Simulation summary

With HSE06+D3, we obtain for a sheet of MgTe (space group R-3m) (1 layer thick) a mean distance to the closest neighbouring atom of 2.780 Å, a vertical height h between the lowest and highest atoms of 3.677 Å and a lattice constant a of 4.615 Å.

Calculations on Mg4Pt2GaGe(11-20) surface (space group P-6m2) (t_film = 6.5 Å) with r2SCAN yield a mean distance to the closest neighbouring atom of 2.619 Å, a distance between the top and bottom atomic planes of the slab of 4.766 Å and a shortest nearest-neighbor distance of 2.401 Å.

With r2SCAN, we obtain for SrNiSi2(10-10) surface (space group R-3m) (t_film = 6.7 Å) a mean distance to the closest neighbouring atom of 2.486 Å, a distance between the top and bottom atomic planes of the slab of 5.443 Å and a shortest nearest-neighbor distance of 2.178 Å.

With r2SCAN, we obtain for TiPtGa(11-20) surface (space group P63/mmc) (t_film = 4.4 Å) a mean distance to the closest neighbouring atom of 2.683 Å, a distance between the top and bottom atomic planes of the slab of 2.830 Å and a shortest nearest-neighbor distance of 2.658 Å.

Calculations on a sheet of Zr2TiPdTe8 (space group Pm) (1 layer thick) with r2SCAN+rVV10 yield a mean distance to the closest neighbouring atom of 2.758 Å, a vertical height h between the lowest and highest atoms of 3.650 Å, a lattice constant a of 3.933 Å and a length of lattice vector b of 13.23 Å.

With r2SCAN, we obtain for Y3Cu2Zn4(001) surface (space group C2/m) (t_film = 22.7 Å) a mean distance to the closest neighbouring atom of 2.659 Å, a distance between the top and bottom atomic planes of the slab of 20.85 Å and a shortest nearest-neighbor distance of 2.468 Å.

With r2SCAN, we obtain for Rh2Al3(10-10) surface (space group P-3m1) (t_film = 10.8 Å) a mean distance to the closest neighbouring atom of 2.466 Å, a distance between the top and bottom atomic planes of the slab of 9.502 Å and a shortest nearest-neighbor distance of 2.430 Å.

With r2SCAN, we obtain for the (100) surface of RbCl3 (space group P-1) (22.0 Å film) a mean distance to the closest neighbouring atom of 2.546 Å, a distance between the top and bottom atomic planes of the slab of 21.05 Å and a shortest nearest-neighbor distance of 2.262 Å.